SOGGA run on LiHfPdGa (F-43m) finished: elastic constant C44 = 107.9 GPa, Poisson's ratio (Hill average) = 0.278, longitudinal speed of sound in a polycrystal = 4.768 km/s, transverse speed of sound in a polycrystal = 2.644 km/s, elastic Debye temperature = 356.1 K